Formula  Space group  System  Method  Remark  Result  experiment
PtAu2Zn  P4mm  keeping the NiAu2Zn lattice  r2SCAN  -  electron-phonon resistivity at 300 K 4.4 μΩ-cm  -
CoC2N2S2  P-1  -  rVV10  -  formation energy from the elements 0.06 eV atom⁻¹  CoC2N2S2 (C2/m): formation enthalpy 101 kJ/mol (298 K)
ZnSbO2I  P21/m  -  r2SCAN  doubtful: it relaxed to a cell whose proportions differ from the given one's by over 8%  cell volume per atom 21.9 Å^3/atom  -
VWRhPt  Pmmm  -  PBEsol  -  N(E) within ~0.2 eV of EF 0.542 states/eV per atom; ⟨vF⟩ 5.853 10⁵ m/s; VRH shear modulus G 165.3 GPa; E_VRH 418.6 GPa; Drude plasma energy ħω_p averaged over directions 6.194 eV; product of resistivity and electron mean free path, averaged over directions 8.392 10⁻¹⁶ Ω m²  -
Cs4ZnAsP  R3m  -  MACE-MPA-0+D3(BJ) (machine-learned potential)  -  cell volume per atom 42.4 Å^3/atom  -
In3AlPAs3  Pmm2  at 2 gigapascals  LDA  -  calculated smallest direct gap 0.408 eV  -
YScTi  I4mm  -  SevenNet-l3i5 (machine-learned potential)  without LO-TO splitting  highest-frequency Γ mode without LO–TO splitting 211 cm^-1  -
Cs2CaO2  P-3m1  -  WC  -  cell volume per atom 23.0 Å^3/atom  -